Compound, System, Theory, Remark, ¹⁷O NMR quadrupolar coupling parameter C_Q [MHz]
InGaZnO4 with an amorphous structure, "O atom (bonded to 2 Ga and 1 Zn; 3.01 Å from the defect) at an O vacancy holding two H (charge 0; as two H on metals; the missing O was bonded to 1 In and 2 Ga; nearest metals Ga at 2.0 Å, Ga at 2.0 Å, In at 2.4 Å, Zn at 2.9 Å and Zn at 3.0 Å)", HSE06 on r²SCAN geometries, such values missed their lab check; a learned potential made the glass, 5.00